Calculated properties

At the r2SCAN+rVV10 level, Sc-doped anatase TiO2 with 2 Sc substituting for Ti and 1 oxygen vacancy per 12 formula units (most stable arrangement identified, P1 cell fully relaxed at 0 GPa) (remark: not checked against measurements) shows an ECN of Sc of 5.9, a maximum deviation of scandium from its ideal crystallographic position of 0.15 angstrom and a maximum deviation of oxygen from its ideal crystallographic position of 0.71 angstrom.